Mn3ReNi8In4 (Pm-3m, No. 221); PBE; formation energy from the elements 0.0 eV/atom
MgSiO3 (C2/m), (100) surface, 20.7 Å film; WC (remark: doubtful: it includes the strain energy of another functional's geometry); surface energy σ 1.4 J/m2